crystal; symmetry; theory; cell parameter a [Å]; unit-cell parameter c [Å]; crystallographic density Dx [g/cm³]; avg. NN distance rNN [Å]; shortest bond length from Zr to its first coordination sphere [Å]; longest Zr–neighbour distance in the first coordination sphere [Å]
ZrSiC2; R3m; DFT (PBEsol); 3.291; 67.27; 4.527; 1.979; 2.096; 2.243